First-principles data

Compound  Symmetry  Theory  Net magnetic moment [μB/atom]
Hf6CO2  P-31m  DFT-r2SCAN  0.00
hexagonal LaCl3  -  DFT-r2SCAN  0.00
PdHfF6  R-3  r2SCAN+rVV10  0.00
LaRhO3  Cmcm  DFT-r2SCAN  0.00
Zn12SnGe5O24  P1  r2SCANh  0.00
scandium vanadium carbide (Sc15VC8)  P3m1  DFT-r2SCAN  0.07
barium iridium oxide (Ba2IrO3)  Immm  DFT-r2SCAN  0.00
monoclinic HfO2  P21/c  r2SCAN0  0.00
Cu5Au4Ga  P-1  DFT-r2SCAN  0.00
FeB-type HfSi  -  r2SCAN+rVV10  0.00
anti-B-sesquioxide-type Mg3N2  C2/m  DFT-r2SCAN  0.00
magnesium hafnium oxide (MgHfO3)  R-3  DFT-r2SCAN  0.00